Computed values

CdN<sub>6</sub> in #5, pressurized to 15 GPa | HLE17 | calculated min. direct gap: 2.078 eV
SrVNO<sub>2</sub> in #46, using the SrNbNO<sub>2</sub> cell parameters | GW (G0W0 from r²SCAN) | calculated min. direct gap: 3.018 eV
SrTiNb2O8 in C2/m, on the lattice of SrGeNb2O8 | mBEEF | calculated min. direct gap: 3.456 eV
WMo<sub>2</sub>S<sub>2</sub>Se<sub>4</sub> in #8 | HISS+SOC | calculated min. direct gap: 1.808 eV